crystal  space group  system  functional  remark  result
beta-silicon nitride  -  platinum interstitial, charge +1, spin 1/2, about Ci symmetry, nucleus: Si with 4 N at 1.73 to 1.74 Å, 5.65 Å from the atom with the most spin, mean of 2 alike  r2SCAN on HSE06 geometries  -  net unpaired spin inside the atomic Voronoi polyhedron 0.000 electrons
4H-silicon carbide  -  complex of a hydrogen interstitial and a silicon vacancy, 4H polytype, charge 0, spin 3/2, on the hexagonal site of Si, about C3v symmetry, nucleus: Si with 4 C at 1.85 to 1.89 Å, 1.85 Å from the atom with the most spin, mean of 3 alike  PBEsol on HSE06 geometries  a state with opposed spins is lower; not HSE06's ground state  net unpaired spin inside the atomic Voronoi polyhedron 0.014 electrons
baddeleyite-type hafnium oxide  -  substitutional chromium on the hafnium site, charge -2, spin 2, about C1 symmetry, nucleus: O with 2 Hf at 1.99 to 2.07 Å and 1 Cr at 2.00 Å, 2.0 Å from the atom with the most spin  r2SCAN on HSE06 geometries  -  net unpaired spin inside the atomic Voronoi polyhedron 0.028 electrons
monoclinic IGZO  P2/m  complex of an indium vacancy and substitutional hafnium on the indium site, Ga and Zn ordered in rows, charge -1, spin 1/2, on the In site with 6 O at a mean 2.19 Å and the In site with 6 O at a mean 2.19 Å, about C1 symmetry, nucleus: Hf with 6 O at 1.96 to 2.25 Å, part of the defect, 5.24 Å from the atom with the most spin  HSE  -  net unpaired spin inside the atomic Voronoi polyhedron 0.000 electrons
silicon  -  complex of a hydrogen interstitial and a germanium substitutional, charge 0, spin 1/2, about C3v symmetry, nucleus: Si with 4 Si at 2.34 to 2.36 Å, 5.66 Å from the atom with the most spin, mean of 3 alike  DD-PBE0 on HSE06 geometries  this charge is never the stable one; probably depends on the cell's size  net unpaired spin inside the atomic Voronoi polyhedron 0.013 electrons
alpha-quartz SiO2  P3221  C on O's site next to interstitial Cu, charge 0, spin 1/2, about C1 symmetry, nucleus: Si with 3 O at 1.63 to 1.65 Å and 1 C at 1.76 Å, 1.76 Å from the atom with the most spin, mean of 2 alike  r2SCAN on HSE06 geometries  -  net unpaired spin inside the atomic Voronoi polyhedron 0.022 electrons
Si2N2O  Cmc21  Fe on Si's site, charge 0, spin 2, about C1 symmetry, nucleus: Fe with 1 O at 1.77 Å and 3 N at 1.81 to 1.88 Å, part of the defect and with the most spin  DD-PBE0 on HSE06 geometries  -  net unpaired spin inside the atomic Voronoi polyhedron 3.695 electrons
aluminum nitride  -  substitutional phosphorus on the nitrogen site, charge +3, spin 1/2, about C1 symmetry, nucleus: P with 1 N at 1.78 Å and 4 Al at 2.22 to 2.51 Å, part of the defect and with the most spin  HSE  a lower, rearranged state exists  net unpaired spin inside the atomic Voronoi polyhedron 0.527 electrons; atomic s spin population ρ_s (PAW sphere) 0.009 electrons; atomic p spin population ρ_p (PAW sphere) 0.312 electrons; integrated d spin density inside the atomic PAW sphere 0.009 electrons
germanium  -  complex of a lattice vacancy and a boron substitutional, at the measured lattice, charge 0, spin 1/2, about Cs symmetry, nucleus: Ge with 4 Ge at 2.44 to 2.47 Å, 4.11 Å from the atom with the most spin, mean of 2 alike  HSE  sensitive to the k-mesh  net unpaired spin inside the atomic Voronoi polyhedron 0.037 electrons; atomic s spin population ρ_s (PAW sphere) 0.004 electrons; atomic p spin population ρ_p (PAW sphere) 0.018 electrons; integrated d spin density inside the atomic PAW sphere 0.001 electrons
HfZrO4  Pc  Al on Hf's site next to a vacancy of O, polar orthorhombic phase, Hf and Zr in alternate (001) planes, charge +2, spin 1/2, on the O site with 2 Hf and 2 Zr at a mean 2.19 Å, about C1 symmetry, nucleus: Hf with 7 O at 2.05 to 2.29 Å, 3.75 Å from the atom with the most spin  r2SCAN on HSE06 geometries  -  net unpaired spin inside the atomic Voronoi polyhedron -0.001 electrons